[HSE06] 4H-SiC, Ni_Si, 4H polytype, charge +1, spin 1/2, on the hexagonal site of Si, about Cs symmetry, nucleus: C with 3 Si at 1.90 to 1.91 Å and 1 Ni at 1.93 Å, 1.93 Å from the atom with the most spin: isotropic ¹³C hyperfine coupling a = -3.06 MHz, axial ¹³C hyperfine coupling b (A∥ = a + 2b) = -7.72 MHz, net spin on the atom (in its Voronoi cell) = -0.052 electrons, net s spin on the atom (in its PAW sphere) = -0.002 electrons, net p spin on the atom (in its PAW sphere) = -0.035 electrons
[r2SCAN] HfO2 [Pca21], Ta on Hf's site, in its lowest form at each charge (remark: the supercell may bias an open shell's anisotropy; not checked against measurements): slope of the formation energy with tensile biaxial strain in the (001) plane (charge 0) = 36 meV/%, slope of the formation energy with tensile strain under uniaxial stress along [100] (charge 0) = 8 meV/%
[r2SCAN] single oxygen vacancy with an added NH unit near the amorphous Al2O3/amorphous InGa3Zn2O8 heterointerface, within non-crystalline Al2O3, 0.7 Å from interface no. 1 (remark: one site in one model; this method missed its lab check): N-H bond length (charge state 0) = 1.016 Å, harmonic N-H stretch wavenumber (charge state 0) = 3467 cm-1, anharmonic N-H stretch wavenumber (charge state 0) = 3303 cm-1, harmonic N-D stretch wavenumber (charge state 0) = 2533 cm-1, anharmonic N-D stretch wavenumber (charge state 0) = 2446 cm-1
[rev-vdW-DF2//r²SCAN+rVV10] α-cristobalite SiO2(101) with 4.9 single silanols per nm², etch step (*O)3Si(OH) + FNO(g) → (*O)3SiF + OH(NO)(g) (FNO replacing OH), 1.63 nm² cell (remark: r2SCAN+rVV10 missed its lab check on barriers; a lower path may exist): activation barrier (from the adsorbed state) = 0.64 eV, transition-state energy (relative to the separated reactants) = 0.22 eV, reverse barrier (from the adsorbed products) = 0.94 eV, overall barrier (largest rise from any state to a later one, desorption included) = 0.64 eV
[ωB97M-V/C-PCM//B3LYP-D4] reaction in which H2O2 in water oxidizes the silicon–tin bond of the SiGeSn model cluster SiF3-SnH3, 3 additional explicit water molecules, 1 M etchant, stepwise oxidation (remark: this method missed its lab check): Gibbs energy of the reactant complex relative to the separated reactants (25 °C) = 24.4 kJ/mol, Gibbs energy of the first transition state relative to the separated reactants (Si-O forms and H transfer, 25 °C) = 37.6 kJ/mol, Gibbs energy of the intermediate relative to the separated reactants (adduct, 25 °C) = 41.5 kJ/mol, Gibbs energy of the second transition state relative to the separated reactants (Sn-O forms, Si-Sn breaks, O-O breaks and H transfer, 25 °C) = 77.0 kJ/mol, Gibbs energy of the product complex relative to the separated reactants (25 °C) = -455.8 kJ/mol
[harmonic transition-state theory on r²SCAN+rVV10//rev-vdW-DF2] cyclo[CH2CH2CH2CH2CH2CH2CH2CH]* → cyclo[CH2CH2CH2CH2CH2CH2CHCH]* + H* on Ir(111) (remark: the same calculation in rev-vdW-DF2 missed its lab check on barriers): log10 of the forward rate constant in s⁻¹ (200 °C) = 9.9, log10 of the forward rate constant in s⁻¹ (300 °C) = 10.5, log10 of the forward rate constant in s⁻¹ (400 °C) = 11.0, log10 of the backward rate constant in s⁻¹ (300 °C, per site at unit coverages) = 5.1
[ωB97M-V without VV10//ωB97X-D3(BJ)] gaseous Si(NCO)2, name: bis(isocyanato)silicon (remark: not checked against measurements): mean static electronic polarizability = 11.3 Å³
[scalar-relativistic ωB97M-V] an isolated pair of neutral Si and Mn atoms, lowest electronic state found, relative to the separate atoms (remark: not checked against measurements): interaction energy (1 Å apart) = 60.87 eV, interaction energy (1.1 Å apart) = 38.12 eV, interaction energy (1.2 Å apart) = 24.52 eV, interaction energy (1.3 Å apart) = 15.62 eV, interaction energy (1.4 Å apart) = 9.850 eV, interaction energy (1.5 Å apart) = 6.064 eV
[CCSD(T)//ωB97X-D3(BJ)] gaseous ScCl3(NH3), name: amminetrichloroscandium (remark: not checked against measurements): vertical ionization energy = 11.12 eV, adiabatic ionization energy = 10.33 eV, vertical electron affinity = 0.33 eV, adiabatic electron affinity = 0.49 eV, anion vertical detachment energy = 1.33 eV
[harmonic transition-state theory on r²SCAN+rVV10//rev-vdW-DF2] Zn(C2H5)2F* → Zn(C2H5)2* + F* on Mo(110) (remark: the same calculation in rev-vdW-DF2 missed its lab check on barriers; the path may not begin at the reactant's pose; no saddle was found on the path): log10 of the backward rate constant in s⁻¹ (300 °C, per site at unit coverages) = 11.5
[harmonic transition-state theory on rev-vdW-DF2] reaction Ru(acac)(CO)2* → Ru(acac)(CO)* + CO* on Ru(10-15), acac: acetylacetonate (remark: this method missed its lab check on barriers; the barrier may be too low, as DFT didn't follow the whole path): log10 of the forward rate constant in s⁻¹ (200 °C) = 8.8, log10 of the forward rate constant in s⁻¹ (300 °C) = 9.2, log10 of the forward rate constant in s⁻¹ (400 °C) = 9.5, log10 of the backward rate constant in s⁻¹ (300 °C, per site at unit coverages) = 4.7
[r2SCAN] amorphous In-Ga-Zn oxide (In:Ga:Zn = 2:2:1), O atom (bonded to 3 In; to 4 In without the defect; 3.34 Å from the defect) at interstitial H (charge -1; as a hydroxyl; nearest metals In at 2.5 Å, In at 2.7 Å, Ga at 2.8 Å, In at 2.8 Å and In at 2.9 Å) (remark: such values missed their lab check; a learned potential made the glass; metals trap two of the electrons, and in HSE06 such forms are almost never as stable as charge +1): quadrupole coupling C_Q of ¹⁷O = 5.07 MHz, field-gradient asymmetry η = 0.48
[r²SCAN with HSE06 band edges] α-Ga2O3 [R-3c], H on O's site, with the pure elements as reservoirs (remark: not checked against measurements): formation energy with Fermi level in mid gap = 3.16 eV, most stable charge with Fermi level in mid gap = 1 e
[r2SCAN] oxygen vacancy (V_O) in amorphous indium gallium zinc oxide with In:Ga:Zn = 2:1:3, site average, EF at the conduction-band edge, referenced to ½O2 (remark: a learned potential made the glass; not checked against measurements): formation energy (charge +2) = 2.69 eV
[ωB97M-V/SMD//B3LYP-D4 with 12 explicit outer waters] acid dissociation [FeF2(H2O)4] ⇌ [FeF2(OH)(H2O)3]⁻ + H⁺ in water (remark: this method missed its lab check; the method's mean absolute error on like measurements is 1.6 log units): pKa at 25 °C = 12.2, standard Gibbs energy of reaction at 25 °C = 69.5 kJ/mol
[r2SCAN] O-deficient, Sm-doped monoclinic HfO2 (P21/c), 6.25% of cation sites holding Sm and 1.56% of O sites empty for charge neutrality, fully relaxed, single Hf30Sm2O63 SQS (remark: not checked against measurements): shortest edge of the pseudocubic cell = 5.160 Å, middle edge of the pseudocubic cell = 5.196 Å, longest edge of the pseudocubic cell = 5.332 Å